* vacancy-ordered double perovskite Cs2PdI6, p-type transport: r2SCAN + SOC (remark: The undoped crystal's own electrons and holes change the coefficient by 10 μV/K or more up to 10²⁰ per cm³ at 300 K, up to 10²⁰ at 600 K and up to 10²¹ at 900 K, and the second set's often at heavier doping and lower temperature too. Those values, of which some even have their sign reversed, hang on the gap, and on giving electrons and holes the same relaxation time. r2SCAN usually makes a gap too narrow. HSE06 gives these bands a gap of 0.40 eV) Seebeck coefficient at 600 K (doping 1e+18 per cm³) -68 μV/K, Seebeck coefficient at 600 K (doping 1e+19 per cm³) -60 μV/K, Seebeck coefficient at 600 K (doping 1e+20 per cm³) 35 μV/K, Seebeck coefficient at 600 K (doping 1e+21 per cm³) 149 μV/K
* barium hafnium oxide Ba6HfO8 (space group Fm-3m), p-type transport: r2SCAN + SOC Seebeck coefficient at 600 K (doping 1e+18 per cm³) 780 μV/K, Seebeck coefficient at 600 K (doping 1e+19 per cm³) 582 μV/K, Seebeck coefficient at 600 K (doping 1e+20 per cm³) 386 μV/K, Seebeck coefficient at 600 K (doping 1e+21 per cm³) 199 μV/K
* delta-uranic oxide, electron carriers: r2SCAN + SOC (remark: The undoped crystal's own electrons and holes change the coefficient by 10 μV/K or more up to 10¹⁹ per cm³ at 900 K, and the second set's often at heavier doping and lower temperature too. Those values, of which some even have their sign reversed, hang on the gap, and on giving electrons and holes the same relaxation time. r2SCAN usually makes a gap too narrow. HSE06 gives these bands a gap of 2.39 eV) Seebeck coefficient at 600 K (doping 1e+18 per cm³) -764 μV/K, Seebeck coefficient at 600 K (doping 1e+19 per cm³) -569 μV/K, Seebeck coefficient at 600 K (doping 1e+20 per cm³) -374 μV/K, Seebeck coefficient at 600 K (doping 1e+21 per cm³) -196 μV/K
* Al2S3 (space group I41/amd), holes: HSE06 + SOC Seebeck coefficient at 600 K (doping 1e+18 per cm³) 678 μV/K, Seebeck coefficient at 600 K (doping 1e+19 per cm³) 479 μV/K, Seebeck coefficient at 600 K (doping 1e+20 per cm³) 280 μV/K, Seebeck coefficient at 600 K (doping 1e+21 per cm³) 71 μV/K